DFT results

non-crystalline In-Ga oxide of metal composition In:Ga = 1:2, O atom (bonded to 3 Ga; 3.05 Å from the defect) at an O vacancy with one H 3.4 Å away (charge +1; as H on metal; the missing O was bonded to 1 In and 3 Ga; the metals nearest to the vacant site are Ga at 1.8 Å, Ga at 2.0 Å, Ga at 2.2 Å, In at 2.7 Å and Ga at 3.3 Å) by r²SCAN (remark: not checked against measurements; a learned potential made the glass; without the cell's charged background, about 0.2 eV higher per unit of positive charge; with the core hole its sign may differ) → initial-state chemical shift of the O 1s binding energy from its mean in the defect-free film 0.15 eV, initial-state oxygen 1s core-electron binding energy minus that of the same atom without the defect 0.11 eV
amorphous In-Ga-Zn oxide (In:Ga:Zn = 4:1:1), O atom (bonded to 4 In; 2.61 Å from the defect) at an O vacancy holding two H (charge 0; as two H on metals; the missing O was bonded to 3 In and 1 Zn; nearest metals In at 2.2 Å, Zn at 2.2 Å, In at 2.3 Å, In at 2.5 Å and Ga at 3.2 Å) by r²SCAN (remark: not checked against measurements; a learned potential made the glass; with the core hole its sign may differ) → initial-state chemical shift of the O 1s binding energy from its mean in the defect-free film -0.01 eV, initial-state oxygen 1s core-electron binding energy minus that of the same atom without the defect 0.00 eV
a-InGaZnO (In:Ga:Zn = 2:3:1), O atom (bonded to 2 In and 2 Zn; 3.52 Å from the defect) at interstitial H (charge +1; as a hydroxyl; nearest metals Ga at 2.6 Å, Ga at 2.6 Å, In at 2.7 Å, Zn at 2.8 Å and Ga at 2.8 Å) by r²SCAN (remark: not checked against measurements; a learned potential made the glass; includes a lasting rearrangement of the glass; without the cell's charged background, about 0.2 eV higher per unit of positive charge; with the core hole its sign may differ) → initial-state chemical shift of the O 1s binding energy from its mean in the defect-free film -0.27 eV, initial-state oxygen 1s core-electron binding energy minus that of the same atom without the defect 0.09 eV
Ga₂O₃ with an amorphous structure, O atom (bonded to 3 Ga; 3.13 Å from the defect) at interstitial H (charge +1; as a hydroxyl; nearest metals Ga at 2.4 Å, Ga at 2.4 Å, Ga at 2.8 Å, Ga at 3.0 Å and Ga at 3.3 Å) by r²SCAN (remark: not checked against measurements; a learned potential made the glass; without the cell's charged background, about 0.2 eV higher per unit of positive charge; with the core hole its sign may differ) → initial-state chemical shift of the O 1s binding energy from its mean in the defect-free film 0.79 eV, initial-state oxygen 1s core-electron binding energy minus that of the same atom without the defect 0.19 eV
amorphous Ga-Zn oxide (Ga:Zn = 2:1), O atom (bonded to 3 Ga; to 2 Ga without the defect; 3.33 Å from the defect) at interstitial H (charge -1; as a hydroxyl; nearest metals Ga at 2.5 Å, Ga at 2.7 Å, Ga at 3.1 Å, Ga at 3.3 Å and Ga at 3.3 Å) by r²SCAN (remark: not checked against measurements; a learned potential made the glass; metals trap two of the electrons; includes a lasting rearrangement of the glass; without the cell's charged background, about 0.2 eV higher per unit of positive charge; with the core hole its sign may differ) → initial-state chemical shift of the O 1s binding energy from its mean in the defect-free film 0.15 eV, initial-state oxygen 1s core-electron binding energy minus that of the same atom without the defect 0.61 eV
amorphous In-Zn oxide (In:Zn = 1:3), O atom (bonded to 1 In and 3 Zn; 3.35 Å from the defect) (the higher in shift of 2 such) at an O vacancy holding one H (charge -1; as H on metal; the missing O was bonded to 1 In and 3 Zn; nearest metals Zn at 1.5 Å, Zn at 1.9 Å, In at 2.2 Å, Zn at 2.7 Å and Zn at 2.9 Å) by r²SCAN (remark: not checked against measurements; a learned potential made the glass; it may ionize in a larger cell; metals trap two of the electrons, and in HSE06 such forms are almost never as stable as charge +1; without the cell's charged background, about 0.2 eV higher per unit of positive charge; with the core hole its sign may differ) → initial-state chemical shift of the O 1s binding energy from its mean in the defect-free film 0.16 eV, initial-state oxygen 1s core-electron binding energy minus that of the same atom without the defect -0.05 eV
amorphous InGaZnO4 (cooled at 3 K/ps), O atom (bonded to 1 In and 2 Ga; 3.63 Å from the defect) at an O vacancy holding one H (charge -1; as H on metal; the missing O was bonded to 1 In, 1 Ga and 1 Zn; nearest metals Ga at 1.6 Å, In at 1.9 Å, Zn at 1.9 Å, Ga at 3.2 Å and In at 3.5 Å) by r²SCAN (remark: not checked against measurements; a learned potential made the glass; metals trap two of the electrons, and in HSE06 such forms are almost never as stable as charge +1; includes a lasting rearrangement of the glass; without the cell's charged background, about 0.2 eV higher per unit of positive charge; with the core hole its sign may differ) → initial-state chemical shift of the O 1s binding energy from its mean in the defect-free film 0.37 eV, initial-state oxygen 1s core-electron binding energy minus that of the same atom without the defect -0.13 eV
amorphous In-Zn oxide (In:Zn = 1:2), O atom (bonded to 3 In and 1 Zn; 3.29 Å from the defect) at interstitial H (charge +1; as a hydroxyl; nearest metals Zn at 2.5 Å, Zn at 2.6 Å, Zn at 2.6 Å, Zn at 2.7 Å and Zn at 2.9 Å) by r²SCAN (remark: not checked against measurements; a learned potential made the glass; without the cell's charged background, about 0.2 eV higher per unit of positive charge; with the core hole its sign may differ) → initial-state chemical shift of the O 1s binding energy from its mean in the defect-free film -0.13 eV, initial-state oxygen 1s core-electron binding energy minus that of the same atom without the defect 0.03 eV
a-InGaZnO (In:Ga:Zn = 10:1:1), O atom (neighbours Ga at 1.82 Å (which has 4 O), In at 2.08 Å (4 O), In at 2.17 Å (5 O); 2.42 Å from the defect) at an O vacancy (charge +2; the missing O was bonded to 3 In and 1 Ga; nearest metals Ga at 2.2 Å, In at 2.3 Å, In at 2.8 Å and Ga at 3.9 Å) by r²SCAN (remark: not checked against measurements; a learned potential made the glass; includes a lasting rearrangement of the glass; without the cell's charged background, about 0.2 eV higher per unit of positive charge; with the core hole its sign may differ) → initial-state chemical shift of the O 1s binding energy from its mean in the defect-free film 0.42 eV, initial-state oxygen 1s core-electron binding energy minus that of the same atom without the defect 0.60 eV
amorphous Ga-Zn oxide (Ga:Zn = 1:2), O atom (bonded to 1 Ga and 3 Zn; 3.90 Å from the defect) at interstitial H (charge -1; as a hydroxyl; nearest metals Zn at 2.5 Å, Ga at 2.5 Å, Zn at 2.6 Å, Zn at 2.7 Å and Zn at 3.0 Å) by r²SCAN (remark: not checked against measurements; a learned potential made the glass; metals trap two of the electrons, and in HSE06 such forms are almost never as stable as charge +1; includes a lasting rearrangement of the glass; without the cell's charged background, about 0.2 eV higher per unit of positive charge; with the core hole its sign may differ) → initial-state chemical shift of the O 1s binding energy from its mean in the defect-free film -0.12 eV, initial-state oxygen 1s core-electron binding energy minus that of the same atom without the defect 0.01 eV
non-crystalline Ga-Zn oxide of metal composition Ga:Zn = 1:5, O atom (bonded to 1 Ga and 2 Zn; 3.00 Å from the defect) at an O vacancy holding one H (charge -1; as H on metal; the missing O was bonded to 1 Ga and 3 Zn; nearest metals Zn at 1.6 Å, Zn at 2.2 Å, Zn at 2.2 Å, Ga at 2.3 Å and Zn at 3.3 Å) by r²SCAN (remark: not checked against measurements; a learned potential made the glass; it may ionize in a larger cell; metals trap two of the electrons, and in HSE06 such forms are almost never as stable as charge +1; without the cell's charged background, about 0.2 eV higher per unit of positive charge; with the core hole its sign may differ) → initial-state chemical shift of the O 1s binding energy from its mean in the defect-free film -0.61 eV, initial-state oxygen 1s core-electron binding energy minus that of the same atom without the defect 0.25 eV
non-crystalline In-Ga oxide of metal composition In:Ga = 2:1, O atom (bonded to 3 In; 2.99 Å from the defect) at an O vacancy holding one H (charge -1; as H on metal; the missing O was bonded to 2 In and 1 Ga; nearest metals In at 1.9 Å, In at 2.0 Å, Ga at 2.8 Å, In at 3.4 Å and In at 3.4 Å) by r²SCAN (remark: not checked against measurements; a learned potential made the glass; it may ionize in a larger cell; metals trap two of the electrons, and in HSE06 such forms are almost never as stable as charge +1; includes a lasting rearrangement of the glass; without the cell's charged background, about 0.2 eV higher per unit of positive charge; with the core hole its sign may differ) → initial-state chemical shift of the O 1s binding energy from its mean in the defect-free film -0.39 eV, initial-state oxygen 1s core-electron binding energy minus that of the same atom without the defect 0.00 eV
non-crystalline In-Zn oxide of metal composition In:Zn = 2:1, O atom (bonded to 3 In; 3.30 Å from the defect) at interstitial H (charge +1; as a hydroxyl; nearest metals In at 2.6 Å, In at 2.6 Å, In at 2.9 Å, In at 3.4 Å and In at 3.5 Å) by r²SCAN (remark: not checked against measurements; a learned potential made the glass; without the cell's charged background, about 0.2 eV higher per unit of positive charge; with the core hole its sign may differ) → initial-state chemical shift of the O 1s binding energy from its mean in the defect-free film -0.21 eV, initial-state oxygen 1s core-electron binding energy minus that of the same atom without the defect 0.03 eV
In₂O₃ with an amorphous structure, O atom (bonded to 4 In; 2.84 Å from the defect) at interstitial H (charge -1; as a hydroxyl; nearest metals In at 2.5 Å, In at 2.6 Å, In at 2.7 Å, In at 2.8 Å and In at 2.9 Å) by r²SCAN (remark: not checked against measurements; a learned potential made the glass; it may ionize in a larger cell; metals trap two of the electrons, and in HSE06 such forms are almost never as stable as charge +1; includes a lasting rearrangement of the glass; without the cell's charged background, about 0.2 eV higher per unit of positive charge; with the core hole its sign may differ) → initial-state chemical shift of the O 1s binding energy from its mean in the defect-free film -0.05 eV, initial-state oxygen 1s core-electron binding energy minus that of the same atom without the defect 0.06 eV
non-crystalline In-Zn oxide of metal composition In:Zn = 5:1, O atom (bonded to 4 In; 3.00 Å from the defect) at interstitial H (charge -1; as a hydroxyl; nearest metals Zn at 2.5 Å, Zn at 2.7 Å, In at 2.8 Å, In at 2.8 Å and In at 2.9 Å) by r²SCAN (remark: not checked against measurements; a learned potential made the glass; it may ionize in a larger cell; metals trap two of the electrons, and in HSE06 such forms are almost never as stable as charge +1; without the cell's charged background, about 0.2 eV higher per unit of positive charge; with the core hole its sign may differ) → initial-state chemical shift of the O 1s binding energy from its mean in the defect-free film 0.20 eV, initial-state oxygen 1s core-electron binding energy minus that of the same atom without the defect -0.02 eV
a-InGaZnO (In:Ga:Zn = 1:2:1), O atom (bonded to 1 In, 2 Ga and 1 Zn; 2.51 Å from the defect) at interstitial H (charge -1; as H on metal; nearest metals Ga at 1.6 Å, In at 2.1 Å, Zn at 2.9 Å, Zn at 3.4 Å and Zn at 3.4 Å) by r²SCAN (remark: not checked against measurements; a learned potential made the glass; usually not the lowest form at this charge; includes a lasting rearrangement of the glass; without the cell's charged background, about 0.2 eV higher per unit of positive charge; with the core hole its sign may differ) → initial-state chemical shift of the O 1s binding energy from its mean in the defect-free film 0.37 eV, initial-state oxygen 1s core-electron binding energy minus that of the same atom without the defect -0.43 eV